Calculated properties

| Compound | Case | Functional | Remark | Smallest-magnitude principal value of the ⁷⁵As hyperfine tensor [MHz] | ⁷⁵As A-tensor principal value (second largest in magnitude) [MHz] | Principal HFCC A(⁷⁵As), greatest in magnitude [MHz] |
|---|---|---|---|---|---|---|
| zinc-blende gallium arsenide | Se_As-v_Ga, charge -1, spin 1/2, about Cs symmetry, nucleus: As with 4 Ga at 2.45 to 2.49 Å, 4.17 Å from the atom with the most spin, mean of 2 alike | HSE06 | probably depends on the cell's size; the isotropic part lacks core polarization; in a test radical the isotropic part was over 25% off the all-electron value | 2.35 | 3.26 | 51.8 |